Computed values

crystal; symmetry; functional; result
C₁₆H₁₆N₂O₂S₂; C2/c; r2SCAN+rVV10; "average atomic basin volume of carbon from Bader analysis 10.2 Å^3; average atomic basin volume of hydrogen from Bader analysis 6.3 Å^3; average atomic basin volume of oxygen from Bader analysis 17.6 Å^3; average atomic basin volume of nitrogen from Bader analysis 10.9 Å^3; average atomic basin volume of sulfur from Bader analysis 25.4 Å^3"
LiTl₂US₄; P2/m; r2SCAN; calculated bandgap energy 0.93 eV
Sc₂Zr₃Sb₃; P6₃/mcm; r2SCAN; "magnitude of e²qQ/h at the Zr site 17.2 MHz; maximum zirconium nuclear quadrupole resonance (NQR) frequency 5.15 MHz; electric field gradient (EFG) Vzz at antimony nuclei 10.7 ×10²¹ V/m²; (Vxx − Vyy)/Vzz at the Sb site 0.73; magnitude of e²qQ/h at the Sb site 140 MHz; maximum antimony nuclear quadrupole resonance (NQR) frequency 38.8 MHz"
LiAg₂PbF₈; P1; r2SCAN shifted to the HSE06 gap; "long-wavelength limit of the optical refractive index n∞ 2.05; electronic contribution to the dielectric constant 4.19; n at 589 nm 1.51; long-wavelength birefringence 0.581; optical birefringence at 589 nm 0.415; direct absorption onset at α = 1 μm⁻¹ 1.30 eV"
Li₂LaPrO₂Se₂; P4mm; r2SCAN; me* 0.53 m_e
LaY₃Se₆; P2₁/m; r2SCAN+rVV10; "average atomic basin volume of lanthanum from Bader analysis 21.6 Å^3; average atomic basin volume of yttrium from Bader analysis 15.3 Å^3; average atomic basin volume of selenium from Bader analysis 33.7 Å^3"
YIrGaAl₄; P4/mmm; r2SCAN; "yttrium 4d occupation number per atom 2.6; band center ε_4d − EF of occupied Y states -2.78 eV; iridium 5d occupation number per atom 8.2; band center ε_5d − EF of occupied Ir states -3.95 eV; gallium 4s occupation number per atom 1.0; band center ε_4s − EF of occupied Ga states -6.62 eV"
NaGaH3; P21/c; HSE06; "calculated smallest direct band-gap energy Eg,dir 4.63 eV; calculated band gap with SOC 4.34 eV"
Ca₃Be₂TiSi₂As₆O₂₀; P3̄c1; r2SCAN; "electric field gradient (EFG) Vzz at silicon nuclei -2.99 ×10²¹ V/m²; (Vxx − Vyy)/Vzz at the Si site 0.00; electric field gradient (EFG) Vzz at arsenic nuclei -28.1 ×10²¹ V/m²; (Vxx − Vyy)/Vzz at the As site 0.48; magnitude of e²qQ/h at the As site 212 MHz; maximum arsenic nuclear quadrupole resonance (NQR) frequency 110 MHz"
CrFe₅Al₂; I4/mmm; r2SCAN; formation energy per atom 0.00 eV atom⁻¹
K₂ZrI₂Br₄; C2/m; r2SCAN+rVV10; "hole effective mass mh* at 19° from the (100) normal 1.3 m_e; mh* (∥ b) 2.0 m_e; mh at 19° to [001] 3.0 m_e"
HgBeTe₂; Pmc2₁; HSE06; calculated bandgap energy 1.37 eV
Ca₂Cu₄ZnSi₃; P4̄m2; r2SCAN; "R(450 nm) 52 %; R(550 nm) 54 %; R(633 nm) 62 %; R(650 nm) 63 %"
Ag₂Te₃; R3̄m; r2SCAN+rVV10; average interband dielectric loss factor ε″ over the 800–2500 nm band 54
SrAg₂BS₄; I4̄2m; r2SCAN; "imaginary part of the interband dielectric function at 0.5 eV 13; imaginary part of the interband dielectric function at 0.75 eV 15; imaginary part of the interband dielectric function at 1 eV 8.3; imaginary part of the interband dielectric function at 1.25 eV 3.1; imaginary part of the interband dielectric function at 1.5 eV 2.4; imaginary part of the interband dielectric function at 2 eV 1.6"
BaRuO₃; P3m1; r2SCAN; "density of states effective mass for electrons 2.5 m_e; Nc at room temperature 1e+20 per cm³; CB1–CB2 separation within the CBM spin channel 0.05 eV; mh 4.2 m_e; mdh* 8.5 m_e; valence-band effective DOS at room temperature 6.2e+20 per cm³"
K₃BiPu₂S₆; C2/m; r2SCAN+rVV10; net spin moment 0.00 Bohr magnetons per atom
Hf₃Mn₂Ni; P4/mmm; r2SCAN; "unscreened Drude plasma energy 3.66 eV; lowest plasmon energy ħω_pl 16.35 eV; fraction of incident sunlight absorbed by an opaque specimen 44 %; visible light transmission (VLT) through a 10 nm film 25 %; energy width ΔE of the hyperbolic window 0.00 eV; average interband dielectric loss factor ε″ over the 800–2500 nm band 36"
Zr₃AgGa₃; C2/m; r2SCAN; "R(450 nm) 42 %; R(550 nm) 45 %; R(633 nm) 50 %; R(650 nm) 51 %"
Ag₃Cd₂PuO₆; C2/m; r2SCAN+U; "plutonium 5f occupation number per atom 4.7; band center ε_5f − E_VBM of occupied Pu states -2.21 eV; oxygen 2p occupation number per atom 5.0; band center ε_2p − E_VBM of occupied O states -3.02 eV"
PdAu₂Ge₄; P2/m; r2SCAN; "average atomic basin volume of palladium from Bader analysis 19.1 Å^3; average atomic basin volume of gold from Bader analysis 23.8 Å^3; average atomic basin volume of germanium from Bader analysis 17.9 Å^3"
La₂Ni₉Ga; Cmmm; r2SCAN; "elastic stiffness constant C44 53.0 GPa; elastic stiffness constant C55 76.0 GPa; elastic stiffness constant C66 44.6 GPa"
CuMgP2O7; C2; r2SCAN; elastic stiffness constant C46 9.6 GPa
Ba2RhPd3Sb4; P-4m2; r2SCAN; "CIELAB lightness L* 71; CIELAB red-green coordinate a* 9; CIELAB b* (+ yellow, − blue) 12; chroma in the CIE L*a*b* colour space 15"